DFT results

| Formula | Space group | Case | Method | Remark | Result |
|---|---|---|---|---|---|
| Sc2Ag3Ga2 | Cmmm | - | HISS | - | calculated band gap 0.00 eV |
| RbKZnGe | Amm2 | - | hybrid DFT (HSE06) | - | calculated largest spacing between adjacent energy levels near the Fermi level 0.765 eV; calculated highest occupied to lowest unoccupied eigenvalue gap 0.765 eV |
| Ti3Se5 | P-1 | neutral Ti monovacancy (site 3 of 4), Ti-rich case, periodic cell with 32 atoms | PET-MAD-S 1.6 (machine-learned potential) | - | formation energy E_f 3.45 eV |
| Mg7Sn(100) | I4/mmm | t_film = 6.7 Å | MACE-MPA-0 (machine-learned potential) | - | surface energy per unit area 0.64 J m⁻² |
| MgIn5Se8 | I-4m2 | neutral N interstitial, 28-atom cell | SOGGA11 | - | DOS near EF (about ±0.4 eV) 0.129 states/eV per atom |
| W3MoC2 | P2/m | neutral H interstitial, 36-atom cell | SOGGA | - | DOS near EF (about ±0.4 eV) 0.505 states/eV per atom |
| V3Ga2(100) | P4/mbm | t_film = 9.8 Å | HISS | - | calculated band gap 0.00 eV |
| Rb2PBr5 | - | film, in (100) orientation,, ≈12-Å-thick layer with the outermost Br substituted by I, indices in the ordered crystal's lattice basis | DFT-LDA | - | E_vac − E_VBM 5.63 eV |
| YWN3(010) | Pmc2_1 | t_film = 5.9 Å | hybrid DFT (HSE06) | - | calculated minimum vertical band gap 3.106 eV |
| La2Co2Ge2N | C2/m | (010) surface, 5.9 Å film | vdW-DF3-opt2 | doubtful: it includes the strain energy of another functional's geometry | surface energy per unit area 1.61 J m⁻² |
| LiCaGaN2 | P2_1/c | - | hybrid DFT (HSE06) | - | calculated minimum vertical band gap 3.517 eV |
| TiIrO4 | Pmn2_1 | - | MACE-MPA-0 (machine-learned potential) | - | frequency of the lowest Γ-point optical mode (negative values denote imaginary frequencies) -136.9 1/cm |
| AgHg2AlS4 | I-42m | - | HISS | doubtful | direction-averaged hole mass mh (harmonic mean) 0.786 m_e |
| HfCl2Br2 | P2/c | - | rev-vdW-DF2 | - | incompressibility 13 GPa |
| MgLa2PtO6 | P21/c | (010) surface, 11.3 Å film | hybrid DFT (HSE06) | - | EA 4.02 eV |
| Fe2CrCSn | P4/mmm | neutral Fe-on-Cr antisite, 30-atom supercell, elemental reference states | DFT (PBEsol) | doubtful | formation energy E_f -0.09 eV |
| CaInN | - | film, in (100) orientation,, ≈11-Å-thick layer with the outermost In substituted by Tl, indices in the ordered crystal's lattice basis | hybrid DFT (HSE06) | - | calculated band gap 0.00 eV |
| Ti5Si3 | P63/mcm | Sb substituting for Ti (15-fold site), 1 in 20 | rVV10 | - | DOS near EF (about ±0.4 eV) 0.800 states/eV per atom |
| MgSc2Ir | Fm-3m | (110) surface, 9.4 Å film | DFT (r2SCAN) | - | DOS near EF (about ±0.2 eV) 0.942 states/eV per atom |
| VCo3Ga2(110) | P4/mmm | t_film = 5.7 Å | DFT (r2SCAN) | doubtful | average nearest-neighbor distance 2.430 angstrom; z_max − z_min of the slab's atomic positions 4.291 angstrom; minimum distance between any two atoms 2.367 angstrom |
| MgZr2Pt | P4mm | (110) surface, 9.4 Å film | r²SCAN+SOC | doubtful: it includes the strain energy of another functional's geometry | surface energy per unit area 1.54 J m⁻² |
| RbLi2BiCl6 | R-3 | - | DFT (r2SCAN) | - | calculated band gap 4.25 eV |
| ordered In0.5Ga0.5SbSeTe2 | Pm | - | PET-OMAD-S (machine-learned potential) | doubtful: it includes the strain energy of another functional's geometry | excess enthalpy over a mechanical mixture of R3m InSbSeTe2 and R3m GaSbSeTe2 11.54 meV per atom |
| delta-chromium(001) | - | t_film = 12.9 Å | DFT (r2SCAN) | - | average nearest-neighbor distance 2.303 angstrom; z_max − z_min of the slab's atomic positions 11.14 angstrom |
| Sn3S5Se | P31m | - | DFT-LDA | - | calculated minimum vertical band gap 1.228 eV |
| Hf2TaRu(110) | P4/mmm | t_film = 11.3 Å | hybrid DFT (HSE06) | - | DOS near EF (about ±0.2 eV) 0.649 states/eV per atom |
| Cu2SiTe3(010) | Fdd2 | t_film = 12.5 Å | DFT (PBEsol) | - | average nearest-neighbor distance 2.517 angstrom; z_max − z_min of the slab's atomic positions 10.53 angstrom; minimum distance between any two atoms 2.473 angstrom |
| IrCo2Ga | F-43m | (110) surface, 4.1 Å film | PBEsol+SOC | doubtful: it includes the strain energy of another functional's geometry | surface energy per unit area 2.02 J m⁻² |
| germanium diiodide | P6_3mc | 2D sheet, 4-layer-thick film | HSEsol | - | E_vac − E_VBM 6.23 eV |
| Sr2CoO2Br2 | I4/mmm | N substitutional on O, substitution level 1/10 | BEEF-vdW | doubtful: it includes the strain energy of another functional's geometry | substitution energy E_sub 3.41 eV |
| Ir2Rh3 | P2_1/m | - | DFT (r2SCAN) | - | DOS near EF (about ±0.2 eV) 1.093 states/eV per atom |
| sphalerite zinc selenide | - | Ag substitutional on Zn, substitution level 1/16 | DFT (PBEsol) | - | substitution energy E_sub 1.88 eV |